| crystal | space group | case | functional | remark | result |
|---|---|---|---|---|---|
| ZnSe (0 1 0) | #59 | t_film = 18.4 Å | hybrid DFT (HSE06) | - | mean nearest-neighbor separation 2.446 Å; height difference between the highest and lowest nuclei in the film 16.60 Å; shortest nearest-neighbor distance 2.402 Å |
| Ta4VMo | #139 | - | DFT-PBEsol | - | electronic density of states near the Fermi level (within about 0.4 eV) 1.228 states/eV per atom; Hill shear modulus 68.72 GPa; Hill-averaged Young's modulus 186.3 GPa; maximum zone-centre vibrational frequency of the computational cell 235.3 cm⁻¹; energy of mixing ΔE_mix (reference states: Ta2Mo and Ta2V, both in space group P4/mmm) 3.289 meV per atom; Voigt-Reuss-Hill Poisson ratio ν_VRH 0.356 |
| TiAg2 | #191 | - | DFT (r2SCAN) | - | electronic density of states near the Fermi level (within about 0.4 eV) 0.781 states/eV per atom |
| RuNi4 | #87 | - | DFT-PBEsol | without LO-TO splitting | top zone-centre optical mode 271 cm⁻¹ |